DFT results

formula & space group & case & method & remark & substitution energy [eV] \\
\hline
CoI2O6 & P21 & S substituting for O (site 1 of 6), 1 in 24 & r²SCAN & doubtful & 2.35 \\
Mo$_3$VS$_4$Te$_4$ & Pm, #6 & Cl incorporated on the Te sublattice (site 3 of 4), site fraction 1/8 & HSE06+D3(BJ) & - & -0.13 \\